Computed values

| Formula | Space group | Theory | Result |
|---|---|---|---|
| Co8Ge | I4/mmm | r2SCAN meta-GGA | unscreened plasma energy of free electrons 5.21 eV; least unscreened plasma energy over polarisations 4.90 eV; lowest plasmon 14.60 eV; plasmonic quality −ε1/ε2 at 633 nm 0.53; sunlight absorbed by an opaque piece 30 %; daylight through a 10 nm film 20 % |
| Sc3Pd7 | C2/m | r2SCAN meta-GGA | unscreened plasma energy of free electrons 3.63 eV; least unscreened plasma energy over polarisations 3.52 eV; lowest plasmon 9.56 eV; sunlight absorbed by an opaque piece 47 %; daylight through a 10 nm film 19 %; width of hyperbolic range 0.00 eV |
| La6SiAs2S3 | C2/m | r2SCAN+rVV10 | unscreened plasma energy of free electrons 3.58 eV; least unscreened plasma energy over polarisations 3.49 eV; lowest plasmon 11.94 eV; sunlight absorbed by an opaque piece 66 %; daylight through a 10 nm film 58 %; width of hyperbolic range 0.00 eV |
| Hf3Pt12Zn | P4/mmm | r2SCAN meta-GGA | unscreened plasma energy of free electrons 2.95 eV; least unscreened plasma energy over polarisations 2.47 eV; sunlight absorbed by an opaque piece 44 %; daylight through a 10 nm film 12 %; width of hyperbolic range 0.00 eV; mean interband ε2 from 800 to 2500 nm 21 |
| Sn4AuPd | P21/c | r2SCAN meta-GGA | unscreened plasma energy of free electrons 4.74 eV; least unscreened plasma energy over polarisations 4.18 eV; lowest plasmon 11.77 eV; plasmonic quality −ε1/ε2 at 633 nm 0.43; sunlight absorbed by an opaque piece 29 %; daylight through a 10 nm film 14 % |
| IrCoY2Si4 | Amm2 | r2SCAN meta-GGA | unscreened plasma energy of free electrons 4.70 eV; least unscreened plasma energy over polarisations 2.55 eV; lowest plasmon 17.93 eV; plasmonic quality −ε1/ε2 at 633 nm 0.06; sunlight absorbed by an opaque piece 43 %; daylight through a 10 nm film 35 % |
| Ga2In5 | P-1 | r2SCAN meta-GGA | unscreened plasma energy of free electrons 7.23 eV; least unscreened plasma energy over polarisations 6.50 eV; lowest plasmon 11.55 eV; plasmonic quality −ε1/ε2 at 633 nm 1.7; sunlight absorbed by an opaque piece 15 %; daylight through a 10 nm film 14 % |
| Ir4ScCa2Ge3 | P-4m2 | r2SCAN meta-GGA | unscreened plasma energy of free electrons 3.24 eV; least unscreened plasma energy over polarisations 2.69 eV; lowest plasmon 15.66 eV; sunlight absorbed by an opaque piece 50 %; daylight through a 10 nm film 29 %; width of hyperbolic range 0.00 eV |
| GaNi5B | P4/mmm | r2SCAN meta-GGA | unscreened plasma energy of free electrons 4.25 eV; least unscreened plasma energy over polarisations 4.07 eV; lowest plasmon 17.55 eV; plasmonic quality −ε1/ε2 at 633 nm 0.27; sunlight absorbed by an opaque piece 37 %; daylight through a 10 nm film 18 % |
| AuPd12La4 | Im-3m | r2SCAN meta-GGA | unscreened plasma energy of free electrons 3.55 eV; lowest plasmon 9.73 eV; sunlight absorbed by an opaque piece 51 %; daylight through a 10 nm film 22 %; mean interband ε2 from 800 to 2500 nm 17 |
| Ag5IrY6 | Cmmm | r2SCAN meta-GGA | unscreened plasma energy of free electrons 4.07 eV; least unscreened plasma energy over polarisations 3.74 eV; lowest plasmon 11.57 eV; plasmonic quality −ε1/ε2 at 633 nm 0.37; sunlight absorbed by an opaque piece 40 %; daylight through a 10 nm film 49 % |
| Y2MgAu3Zn4 | P-4m2 | r2SCAN meta-GGA | unscreened plasma energy of free electrons 5.84 eV; least unscreened plasma energy over polarisations 4.85 eV; lowest plasmon 11.58 eV; plasmonic quality −ε1/ε2 at 633 nm 1.1; sunlight absorbed by an opaque piece 30 %; daylight through a 10 nm film 42 % |
| ordered MnCo2Ga0.5Al0.5 | P4/mmm | r2SCAN meta-GGA | unscreened plasma energy of free electrons 2.79 eV; lowest plasmon 17.13 eV; sunlight absorbed by an opaque piece 48 %; daylight through a 10 nm film 22 %; width of hyperbolic range 0.00 eV; mean interband ε2 from 800 to 2500 nm 27 |
| Zr6In5Al | Immm | r2SCAN meta-GGA | unscreened plasma energy of free electrons 4.35 eV; least unscreened plasma energy over polarisations 3.45 eV; lowest plasmon 14.83 eV; sunlight absorbed by an opaque piece 47 %; daylight through a 10 nm film 29 %; width of hyperbolic range 0.00 eV |
| Ag2Au4Sn3 | C2/m | r2SCAN meta-GGA | unscreened plasma energy of free electrons 5.81 eV; least unscreened plasma energy over polarisations 4.22 eV; lowest plasmon 11.11 eV; plasmonic quality −ε1/ε2 at 633 nm 0.73; sunlight absorbed by an opaque piece 30 %; daylight through a 10 nm film 25 % |
| Ag3Y2 | I4/mmm | r2SCAN meta-GGA | unscreened plasma energy of free electrons 4.29 eV; least unscreened plasma energy over polarisations 4.08 eV; lowest plasmon 11.02 eV; plasmonic quality −ε1/ε2 at 633 nm 0.26; sunlight absorbed by an opaque piece 45 %; daylight through a 10 nm film 38 % |
| Ru2Sr2As2N | C2/m | r2SCAN meta-GGA | unscreened plasma energy of free electrons 2.71 eV; least unscreened plasma energy over polarisations 1.42 eV; lowest plasmon 15.44 eV; sunlight absorbed by an opaque piece 52 %; daylight through a 10 nm film 35 %; width of hyperbolic range 0.00 eV |
| InZnMn4C2 | P-6m2 | r2SCAN meta-GGA | unscreened plasma energy of free electrons 2.50 eV; lowest plasmon 12.71 eV; sunlight absorbed by an opaque piece 45 %; daylight through a 10 nm film 22 %; width of hyperbolic range 0.00 eV; mean interband ε2 from 800 to 2500 nm 44 |
| AlGa12Zn7 | R-3 | r2SCAN meta-GGA | unscreened plasma energy of free electrons 6.16 eV; least unscreened plasma energy over polarisations 6.01 eV; lowest plasmon 13.44 eV; plasmonic quality −ε1/ε2 at 633 nm 1.3; sunlight absorbed by an opaque piece 15 %; daylight through a 10 nm film 9 % |
| Ga5Ag3Sr2 | P-4m2 | r2SCAN meta-GGA | unscreened plasma energy of free electrons 5.31 eV; least unscreened plasma energy over polarisations 3.35 eV; lowest plasmon 11.32 eV; plasmonic quality −ε1/ε2 at 633 nm 0.51; sunlight absorbed by an opaque piece 33 %; daylight through a 10 nm film 27 % |
| Fe2CuSe4 | Fd-3m | r2SCAN meta-GGA | unscreened plasma energy of free electrons 2.49 eV; lowest plasmon 18.99 eV; sunlight absorbed by an opaque piece 49 %; daylight through a 10 nm film 40 %; mean interband ε2 from 800 to 2500 nm 27 |
| Al2V5C3 | R-3m | r2SCAN meta-GGA | unscreened plasma energy of free electrons 3.50 eV; least unscreened plasma energy over polarisations 1.41 eV; lowest plasmon 13.41 eV; sunlight absorbed by an opaque piece 48 %; daylight through a 10 nm film 27 %; width of hyperbolic range 0.00 eV |
| ordered Ba0.75Sr0.25Au | Im-3m | r2SCAN meta-GGA | unscreened plasma energy of free electrons 5.15 eV; lowest plasmon 2.71 eV; width of clear window above plasmon 0.00 eV; plasmonic quality −ε1/ε2 at 633 nm 0.46; sunlight absorbed by an opaque piece 45 %; daylight through a 10 nm film 56 % |
| Ta2WMo | Fm-3m | r2SCAN meta-GGA | unscreened plasma energy of free electrons 7.95 eV; lowest plasmon 15.03 eV; plasmonic quality −ε1/ε2 at 633 nm 0.18; sunlight absorbed by an opaque piece 34 %; daylight through a 10 nm film 27 %; mean interband ε2 from 800 to 2500 nm 26 |